Task: estimate the MACE-MPA-0 (machine-learned potential) result for CsZnAs3O6 (space group R3).
Answer: atomic volume 21.0 Å³ per atom